DFT results

Q: What does r²SCAN+D3(BJ) give for Bi₄Te₄SeS in #10?
A: The calculated E_gap is 0.58 eV.

Task: estimate the HSE06 result for RbKCaSnO₄ in #10 (biaxial ε∥ = +3%, (001) plane).
Answer: calculated smallest valence-to-conduction band gap at the same k-point 3.550 eV